{"compound": "ZrC", "space_group": "Fm-3m, No. 225", "system": "Ni diffusion by exchange with a vacancy, C-substitutional, in a pair with V_C, rich limits at Δμi = 0 or zero vacancy formation energy, whichever is reached first, without other compounds", "method": "RPBE on r²SCAN geometries", "remark": "the same calculation in r2SCAN missed its lab check; diffusion in real samples may be far faster", "activation energy for diffusion including vacancy formation in the zirconium-rich limit [eV]": 2.29, "activation energy for diffusion including vacancy formation in the carbon-rich limit [eV]": 3.17}
{"compound": "TiSi", "space_group": "Pnma, No. 62", "system": "Al diffusion by exchange with a vacancy, Si-site substitution plus Si vacancy, b < c < a cell convention, element-rich limits at the elemental phases or spontaneous vacancy onset, ignoring other compounds", "method": "RPBE on r²SCAN geometries", "remark": "the same calculation in r2SCAN missed its lab check; diffusion in real samples may be far faster", "activation energy for diffusion including vacancy formation in the titanium-rich limit [eV]": 3.87, "activation energy for diffusion including vacancy formation in the silicon-rich limit [eV]": 5.35}
{"compound": "AlTi2N", "space_group": "P63/mmc, No. 194", "system": "Ag diffusion by exchange with a vacancy, on the Al sublattice, in a pair with one Al vacancy", "method": "optB86b-vdW on r²SCAN geometries", "remark": "the same calculation in r2SCAN missed its lab check; diffusion in real samples may be far faster", "activation energy of diffusion with equilibrium vacancies, referenced to bulk Al [eV]": 3.89}
{"compound": "AlV2C", "space_group": "P63/mmc, No. 194", "system": "Ir diffusion by exchange with a vacancy, on the Al sublattice, in a pair with one Al vacancy", "method": "PBEsol on r²SCAN geometries", "remark": "the same calculation in r2SCAN missed its lab check; diffusion in real samples may be far faster", "activation energy of diffusion with equilibrium vacancies, referenced to bulk Al [eV]": 4.14}
{"compound": "Ti5Si3", "space_group": "P63/mcm, No. 193", "system": "Mg diffusion by exchange with a vacancy, Ti-substitutional, in a pair with V_Ti, rich limits at Δμi = 0 or zero vacancy formation energy, whichever is reached first, without other compounds", "method": "r2SCAN", "remark": "this method missed its lab check; a structure wasn't relaxed in its final electronic state; diffusion in real samples may be far faster", "activation energy for diffusion including vacancy formation in the titanium-rich limit [eV]": 5.60, "activation energy for diffusion including vacancy formation in the silicon-rich limit [eV]": 4.30}
{"compound": "CoSi2", "space_group": "Fm-3m, No. 225", "system": "Bi diffusion by exchange with a vacancy, Si-substitutional, in a pair with V_Si, rich limits at Δμi = 0 or zero vacancy formation energy, whichever is reached first, without other compounds", "method": "PBEsol on r²SCAN geometries", "remark": "the same calculation in r2SCAN missed its lab check; diffusion in real samples may be far faster", "activation energy for diffusion including vacancy formation in the cobalt-rich limit [eV]": 2.02, "activation energy for diffusion including vacancy formation in the silicon-rich limit [eV]": 2.89}
{"compound": "AlRu", "space_group": "Pm-3m, No. 221", "system": "Cr diffusion by exchange with a vacancy, Al-substitutional, in a pair with V_Al, rich limits at Δμi = 0 or zero vacancy formation energy, whichever is reached first, without other compounds", "method": "r2SCAN", "remark": "this method missed its lab check; the vacancy wasn't relaxed in its final electronic state; diffusion in real samples may be far faster", "activation energy for diffusion including vacancy formation in the ruthenium-rich limit [eV]": 6.00, "activation energy for diffusion including vacancy formation in the aluminum-rich limit [eV]": 7.42}
{"compound": "Mo2C", "space_group": "Pbcn, No. 60", "system": "K diffusion by exchange with a vacancy, on the Mo site, paired with a V_Mo, axes a < c < b, rich limits from the pure elements or spontaneous vacancy formation, competing phases ignored", "method": "r2SCAN", "remark": "this method missed its lab check; diffusion in real samples may be far faster", "activation energy for diffusion including vacancy formation in the molybdenum-rich limit [eV]": 4.60, "activation energy for diffusion including vacancy formation in the carbon-rich limit [eV]": 4.35}
{"compound": "IrSi", "space_group": "Pnma, No. 62", "system": "Co diffusion by exchange with a vacancy, Si sublattice, paired with V_Si, lattice parameters b < a < c, rich limits at the elemental references or the onset of spontaneous vacancy formation, other compounds not considered", "method": "optB86b-vdW on r²SCAN geometries", "remark": "the same calculation in r2SCAN missed its lab check; an upper bound; diffusion in real samples may be far faster", "activation energy for diffusion including vacancy formation in the iridium-rich limit [eV]": 2.55, "activation energy for diffusion including vacancy formation in the silicon-rich limit [eV]": 3.85}
{"compound": "AlNi", "space_group": "Pm-3m, No. 221", "system": "Cr diffusion by exchange with a vacancy, Al-substitutional, in a pair with V_Al, rich limits at Δμi = 0 or zero vacancy formation energy, whichever is reached first, without other compounds", "method": "RPBE on r²SCAN geometries", "remark": "the same calculation in r2SCAN missed its lab check; diffusion in real samples may be far faster", "activation energy for diffusion including vacancy formation in the nickel-rich limit [eV]": 2.78, "activation energy for diffusion including vacancy formation in the aluminum-rich limit [eV]": 3.82}
{"compound": "MoC", "space_group": "P-6m2", "system": "Rh migration by the vacancy mechanism, on Mo's site, paired with a vacancy of Mo, rich limits set by the pure elements or spontaneous vacancies, ignoring other compounds", "method": "PBEsol on r²SCAN geometries", "remark": "the same calculation in r2SCAN missed its lab check; diffusion in real samples may be far faster", "activation energy for diffusion including vacancy formation in the molybdenum-rich limit [eV]": 9.33, "activation energy for diffusion including vacancy formation in the carbon-rich limit [eV]": 8.88}
{"compound": "VN", "space_group": "P-6m2, No. 187", "system": "Ag diffusion by exchange with a vacancy, N-substitutional, in a pair with V_N, rich limits at Δμi = 0 or zero vacancy formation energy, whichever is reached first, without other compounds", "method": "RPBE on r²SCAN geometries", "remark": "the same calculation in r2SCAN missed its lab check; an upper bound; diffusion in real samples may be far faster", "activation energy for diffusion including vacancy formation in the vanadium-rich limit [eV]": 3.13, "activation energy for diffusion including vacancy formation in the nitrogen-rich limit [eV]": 5.08}
{"compound": "V2N", "space_group": "P-31m", "system": "Bi migration by the vacancy mechanism, on V's site, paired with a vacancy of V, rich limits set by the pure elements or spontaneous vacancies, ignoring other compounds", "method": "optB86b-vdW on r²SCAN geometries", "remark": "the same calculation in r2SCAN missed its lab check; diffusion in real samples may be far faster", "activation energy for diffusion including vacancy formation in the vanadium-rich limit [eV]": 3.47, "activation energy for diffusion including vacancy formation in the nitrogen-rich limit [eV]": 1.82}
{"compound": "NbAl3", "space_group": "I4/mmm", "system": "Mo migration by the vacancy mechanism, starting from Mo on Al's site and a vacancy of Al, whose lowest pair has Mo moved to Nb's site, rich limits set by the pure elements or spontaneous vacancies, ignoring other compounds", "method": "optB86b-vdW on r²SCAN geometries", "remark": "the same calculation in r2SCAN missed its lab check; an upper bound; diffusion in real samples may be far faster", "activation energy for diffusion including vacancy formation in the niobium-rich limit [eV]": 2.23, "activation energy for diffusion including vacancy formation in the aluminum-rich limit [eV]": 2.79}
{"compound": "NbSi2", "space_group": "P6222, No. 180", "system": "Ag diffusion by exchange with a vacancy, Nb-substitutional, in a pair with V_Nb, rich limits at Δμi = 0 or zero vacancy formation energy, whichever is reached first, without other compounds", "method": "PBEsol on r²SCAN geometries", "remark": "the same calculation in r2SCAN missed its lab check; an upper bound; diffusion in real samples may be far faster", "activation energy for diffusion including vacancy formation in the niobium-rich limit [eV]": 8.52, "activation energy for diffusion including vacancy formation in the silicon-rich limit [eV]": 6.54}
{"compound": "Mo3Si", "space_group": "Pm-3n, No. 223", "system": "vanadium diffusion by exchange with a vacancy, Mo-substitutional, in a pair with V_Mo, rich limits at Δμi = 0 or zero vacancy formation energy, whichever is reached first, without other compounds", "method": "optB86b-vdW on r²SCAN geometries", "remark": "the same calculation in r2SCAN missed its lab check; diffusion in real samples may be far faster", "activation energy for diffusion including vacancy formation in the molybdenum-rich limit [eV]": 5.03, "activation energy for diffusion including vacancy formation in the silicon-rich limit [eV]": 4.62}
{"compound": "RuSi", "space_group": "Pm-3m", "system": "Nb migration by the vacancy mechanism, on Si's site, paired with a vacancy of Si, rich limits set by the pure elements or spontaneous vacancies, ignoring other compounds", "method": "r2SCAN", "remark": "this method missed its lab check; may not be converged with the cell's size; diffusion in real samples may be far faster", "activation energy for diffusion including vacancy formation in the ruthenium-rich limit [eV]": 3.91, "activation energy for diffusion including vacancy formation in the silicon-rich limit [eV]": 4.18}
{"compound": "OsAl", "space_group": "Pm-3m", "system": "Al migration by the vacancy mechanism, self-diffusion, rich limits set by the pure elements or spontaneous vacancies, ignoring other compounds", "method": "optB86b-vdW on r²SCAN geometries", "remark": "the same calculation in r2SCAN missed its lab check; diffusion in real samples may be far faster", "activation energy for diffusion including vacancy formation in the osmium-rich limit [eV]": 5.75, "activation energy for diffusion including vacancy formation in the aluminum-rich limit [eV]": 6.48}
{"compound": "TiN", "space_group": "Fm-3m, No. 225", "system": "Rh diffusion by exchange with a vacancy, Ti-substitutional, in a pair with V_Ti, rich limits at Δμi = 0 or zero vacancy formation energy, whichever is reached first, without other compounds", "method": "r2SCAN", "remark": "this method missed its lab check; diffusion in real samples may be far faster", "activation energy for diffusion including vacancy formation in the titanium-rich limit [eV]": 5.01, "activation energy for diffusion including vacancy formation in the nitrogen-rich limit [eV]": 2.79}
{"compound": "HfN", "space_group": "Fm-3m, No. 225", "system": "vanadium diffusion by exchange with a vacancy, Hf-substitutional, in a pair with V_Hf, rich limits at Δμi = 0 or zero vacancy formation energy, whichever is reached first, without other compounds", "method": "PBEsol on r²SCAN geometries", "remark": "the same calculation in r2SCAN missed its lab check; diffusion in real samples may be far faster", "activation energy for diffusion including vacancy formation in the hafnium-rich limit [eV]": 5.62, "activation energy for diffusion including vacancy formation in the nitrogen-rich limit [eV]": 3.72}
{"compound": "Re", "space_group": "P63/mmc, No. 194", "system": "Fe diffusion by exchange with a vacancy, on the Re sublattice, in a pair with one Re vacancy", "method": "r2SCAN", "remark": "this method missed its lab check on differences between solutes", "Ea for diffusion, equilibrium cv [eV]": 4.76, "Ea for diffusion at constant cv [eV]": 1.50}